Simulation summary

Formula  Case  Theory  Remark  Activation barrier (from the adsorbed state) [eV]  Transition-state energy (relative to the separated reactants) [eV]  Reverse barrier [eV]  Overall barrier (largest rise from any state to a later one) [eV]
otherwise Cl-terminated Si(001)-(2×1)  reaction Si4H10(g) → Si2H5* + Si2H5* (dissociative adsorption) at the two atoms of one dimer (bare Si and bare Si), 2.36 nm² cell  r²SCAN+rVV10  this method missed its lab check on barriers; a lower path may exist  0.70  -0.15  2.54  0.70